Calculated properties

- Y on Hf's site near the interface of monoclinic HfO2(001) on amorphous SiO2, 0.9 Å into the monoclinic HfO2 from interface 2, at a site bonded to 7 O, Fermi level at the VBM of monoclinic HfO2, against hcp Y and hcp Hf: r2SCAN (remark: one site in one model; not checked against measurements) formation energy for a defect charge of +1 1.71 eV, formation energy for a defect charge of 0 2.26 eV, formation energy for a defect charge of -1 3.07 eV
- Ti(CH3)2Cp adsorbed on Si/Ti-terminated C54-TiSi2(131) (axes a < b < c): r2SCAN+rVV10//rev-vdW-DF2 (remark: the same calculation in rev-vdW-DF2 missed its lab check) E_f [reference phases: Ti(s), CH4(g), H2(g)] 3.99 eV
- Ru(acac)(CO)2 adsorbed on Ru(0001) precovered with 15.7 Si per nm², 1.59 nm² cell, acac: acetylacetonate: optB88-vdW//rev-vdW-DF2 (remark: the same calculation in rev-vdW-DF2 missed its lab check on clean surfaces; the search may have missed a lower arrangement of the layer) E_f (vs. Ru(s), CH4(g), H2O(g), H2(g)) 5.96 eV
- AlH(Me-amd)/Ir(111), Me-amd: N,N'-dimethylacetamidinate: r2SCAN+rVV10//rev-vdW-DF2 (remark: the same calculation in rev-vdW-DF2 missed its lab check; a bond is so stretched that an adsorbate may be little more than its pieces) E_f (vs. Al(s), CH4(g), NH3(g), H2(g)) 0.58 eV
- CHCCH(ads) on Mo(111): rev-vdW-DF2 (remark: this method missed its lab check) formation energy with CH4(g) and H2(g) as reference states 2.31 eV
- Al(N(CH3)2)3Cl on Al/Rh-terminated RhAl(110): rev-vdW-DF2 (remark: this method missed its lab check) ΔE_form, energy zero set by solid Al and CH4, NH3, HCl and H2 gases 1.22 eV
- oxygen interstitial in a-InGaZnO4, at a site where it rests at charge 0 as a peroxide ion, with O bonded to Zn at 2.05 Å, Ga at 2.07 Å, and O bonded to Ga at 1.95 Å, Zn at 2.10 Å, In at 2.28 Å, Fermi level at the conduction band minimum, against ½O2: HSE06 (remark: a learned potential made the glass; not checked against measurements, and a related check on crystals missed; a single hole may be bound too weakly; one site in one model) energy of formation for charge state -1 0.03 eV
- SiH3SiH2SiH2 adsorbed on Si-terminated Mo5Si3(110): rev-vdW-DF2 (remark: this method missed its lab check; a bond is so stretched that an adsorbate may be little more than its pieces; some starts fell apart, so it may be short-lived) formation energy with SiH4(g) and H2(g) as reference states -1.75 eV
- O vacancy near the interface of SiO2 on the (0001) and (000-1) faces of 4H-SiC, 2.6 Å into the amorphous SiO2 from interface 1, the Si face, (0001), of 4H-SiC against SiO2, at a site bonded to 2 Si, Fermi level at the VBM of 4H-SiC, against O2 molecules: HISS (remark: one site in one model; the carrier is trapped on other atoms nearby; not checked against measurements) formation energy for a defect charge of +1 5.24 eV
- CHCN(ads) on Cu(111): r2SCAN+rVV10//rev-vdW-DF2 (remark: the same calculation in rev-vdW-DF2 missed its lab check) formation energy referenced to gas-phase CH4, NH3 and H2 4.54 eV
- Al(hfac)I adsorbed on Al-terminated θ-CuAl2(001), hfac: hexafluoroacetylacetonate: r2SCAN+rVV10//rev-vdW-DF2 (remark: the same calculation in rev-vdW-DF2 missed its lab check) formation energy (against Al(s), HI(g), H2O(g), CH4(g), HF(g) and H2(g)) 5.19 eV
- SiH3SiHSiH3 adsorbed on (111)-oriented NiSi with Ni/Si termination after predeposition of 2.6 Si atoms/nm², slab cell with a surface area of 1.16 nm²: r2SCAN+rVV10//rev-vdW-DF2 (remark: the same calculation in rev-vdW-DF2 missed its lab check on clean surfaces) formation energy with SiH4(g) and H2(g) as reference states -0.87 eV, E_ads − E_ads(clean surface), positive if weaker 0.36 eV
- a Si vacancy near the interface of Si3N4 on Si(001), 3.8 Å into the Si from interface 2, at a site bonded to 4 Si, Fermi level at the VBM of Si, against Si: r2SCAN (remark: one site in one model; a nearby site is lower; a lower state of another sort isn't counted; includes a wider rearrangement of the stack; not converged with the cell's size; not checked against measurements) formation energy for a defect charge of +2 3.68 eV
- O2 as a molecular interstitial in an amorphous oxide with cation composition In:Zn = 1:2, average over void-adjacent sites, EF = EC, referenced to gas-phase O2: HSE06 (relaxed in HSE06) (remark: a learned potential made the glass; not checked against measurements, and a related check on crystals missed; without dispersion) energy of formation for charge state 0 1.33 eV, energy of formation for charge state -1 0.59 eV, energy of formation for charge state -2 0.21 eV
- SiN(C(CH3)(NCH3))(CH3) fragment on Co–Si-terminated CoSi (100): r2SCAN+rVV10//rev-vdW-DF2 (remark: the same calculation in rev-vdW-DF2 missed its lab check; the slab's lower magnetic state isn't used) formation energy referenced to gas-phase CH4, NH3, SiH4 and H2 3.09 eV
- substitutional nitrogen impurity (N_O) in an amorphous oxide of Ga and Zn in the atomic ratio 2:1, at an O site with original bond lengths of 1.82 and 1.84 Å (Ga–O) and 1.95 Å (Zn–O), EF at the CBM, relative to ½N2 and ½O2: DD-PBE0 (remark: a learned potential made the glass; not checked against measurements, and a related check on crystals missed; a single hole may be bound too weakly; one site in one model) energy of formation for charge state 0 4.62 eV